LiPdF4 (I41md) / r2SCAN / net magnetic moment μ: 0.00 μB/atom
CoBaRbH₆ (F4̄3m, No. 216) / HSE06 / calculated energy band gap: 4.24 eV